First-principles data

With DFT-r2SCAN, we obtain for Y2V2CSi2 (space group C2/m) a mean distance from the V site to its first shell of neighbours of 1.959 Å.